[r²SCAN] Sr3Mn2O7 [I4/mmm]: computed band gap Eg = 1.14 eV
[r2SCAN+rVV10, with faces that a learned potential relaxed and DFT didn't] Ca6Bi3O2 [I4/mmm]: formation energy of a 5 nm nanoparticle from MLIP-relaxed slabs (no DFT relaxation) = -1.665 eV/atom
[r2SCAN+rVV10] LaAgTiO4 [P4/nmm]: formation enthalpy = -2.87 eV/atom
[r2SCAN+rVV10] LaC2IO6 [C2/c]: hole self-trapping energy = 0.421 eV, depth of the in-gap state of the self-trapped hole = 1.09 eV
[r2SCAN+rVV10] AgB26N27 [Cm]: shear modulus G = 85 GPa, Young's modulus of elasticity = 210 GPa
[r²SCAN] NiAl2 (1 0 0) surface [I4/mmm], non-spin-polarized: vacuum work function = 4.60 eV
[r2SCAN+rVV10] ScSnO2 (01-12) surface [R-3m]: vacuum work function = 3.86 eV
[r²SCAN] AuZn3 (10-10) surface [P63/mmc]: vacuum work function = 4.43 eV
[r²SCAN] Mg24Zn4Ni3SnO32 (1 0 0) surface [I4/mmm] (remark: may be polar): surface energy = 0.88 J/m^2
[r²SCAN] HfZrTc2 [Fm-3m], (311) surface: vacuum work function = 3.56 eV
[r2SCAN+rVV10] ScIBr2 [C2/m]: depth of the in-gap state of the self-trapped hole = 1.45 eV, hole self-trapping energy = 0.38 eV
[r²SCAN] OsIrAl2 [Fm-3m], (331) surface: surface energy = 2.87 J/m^2